First-principles data

Calculations on rhodium (Rh) (NM calculation) with r2SCAN+rVV10 yield a volumetric mass density of 12.58 g/cm³, a cohesive energy of 5.82 eV atom⁻¹ and a DOS at the Fermi level of 1.221 per eV per atom. Experimentally, Rh (Fm-3m) has a cohesive energy of 5.76 eV per atom (sublimation enthalpy). Experimentally, Rh (fcc, Fm-3m) has a density of 12.4 g/cm³ (298 K).
Calculations on a (001)-oriented surface of Ni<sub>5</sub>Mn<sub>24</sub> [C2] with RPBE (remark: on (001), next to Mn) yield a RPBE energy barrier for dissociative chemisorption of N<sub>2</sub>(g) of 0.31 eV and an E<sub>ads</sub>(dissociated N<sub>2</sub>, adjacent fragments, RPBE) of -2.15 eV.